Calculated properties

Within a mean-field microkinetic model on rev-vdW-DF2 (worse than guessing on published processes), thermal ALD of Co on Co(0001) from CoCp2 and CH₃CH(CH₃)OH (doses: 10 Pa for 2 s then 100 Pa for 10 s, with 5 s purges) (remark: this model missed its lab check; may miss an oxide, with no Hubbard U; the model has no sink for the precursor's carbon, so any that stays limits growth; saturation is unsure, as dense layers rebuild the surface; no growth of Co, with solid C favoured; that may be false, as this functional puts deposition too far uphill) is found to have a net Co growth per cycle at 100 °C of 0.00 atoms/nm², a net Co growth per cycle at 200 °C of 0.00 atoms/nm², a net Co growth per cycle at 300 °C of 0.00 atoms/nm² and a net Co growth per cycle at 400 °C of 0.00 atoms/nm².
the Co(Me-amd)2/SiH₃CH₃ thermal ALD process for CoSi₂ on the Co/Si-terminated CoSi₂(110) surface (doses: 10 Pa for 2 s then 100 Pa for 10 s, with 5 s purges, Me-amd: N,N'-dimethylacetamidinate) was studied in a mean-field microkinetic model on r²SCAN+rVV10//rev-vdW-DF2 (worse than guessing on published processes) (remark: this model missed its lab check; the model has no sink for the precursor's carbon, so any that stays limits growth; the precursor may be bound too weakly, as this method favours another spin; no growth of CoSi2, with solid C favoured; that may be false, as this functional puts deposition too far uphill), where its net Co growth per cycle at 400 °C equals 0.00 atoms/nm² and its net Si growth per cycle at 400 °C equals 0.00 atoms/nm².
thermal ALD growth of CoSi on Co,Si-terminated CoSi (100) with Co(N,N'-diisopropylacetamidinate)2 as the first reactant and SiH₄ as the second (doses: 10 Pa for 2 s then 100 Pa for 10 s, with 5 s purges, iPr-amd: N,N'-diisopropylacetamidinate) was studied in a mean-field microkinetic model on optB88-vdW//rev-vdW-DF2 (worse than guessing on published processes) (remark: this model missed its lab check; growth from the precursor alone may be false; the precursor already loosens a ligand as it lands; the model has no sink for the precursor's carbon, so any that stays limits growth; self-limited growth, off the film's composition, with solid Si3N4 favoured), where its net Co growth per cycle at 300 °C equals 1.3 atoms/nm² and its net Si growth per cycle at 300 °C equals 2.6 atoms/nm².